a-TiO2-PbO (molar ratio 92:8) by r2SCAN with HSE06's shift (remark: a learned potential made the glass) -> calculated E_g (Tauc) 3.88 eV, refractive index at 633 nm 2.451
a-Te50Ge37Se13 by r2SCAN with HSE06's shift (remark: a learned potential made the glass; this method failed a lab check: Tauc gap, between like materials) -> calculated E_g (Tauc) 0.483 eV
a-S45Te30Ge20Si5 by r2SCAN with HSE06's shift (remark: a learned potential made the glass; this method failed a lab check: Tauc gap, between like materials) -> calculated E_g (Tauc) 1.12 eV
a-Te55Ge40Se5 by r2SCAN with HSE06's shift (remark: a learned potential made the glass; this method failed a lab check: Tauc gap, between like materials) -> calculated E_g (Tauc) 0.428 eV
a-Sb60S23Te17 by r2SCAN with HSE06's shift (remark: a learned potential made the glass; this method failed a lab check: Tauc gap, between like materials) -> calculated E_g (Tauc) 0.571 eV
amorphous Si50Y40Zr10 oxide by r2SCAN with HSE06's shift (remark: a learned potential made the glass) -> calculated E_g (Tauc) 5.82 eV, refractive index at 633 nm 1.766
a-Si0.68Y0.2B0.12O0.57N0.85 by r2SCAN with HSE06's shift (remark: a learned potential made the glass) -> calculated E_g (Tauc) 4.51 eV, refractive index at 633 nm 1.906
a-SiO0.88N0.75 by r2SCAN with HSE06's shift (remark: a learned potential made the glass) -> calculated E_g (Tauc) 5.44 eV, refractive index at 633 nm 1.701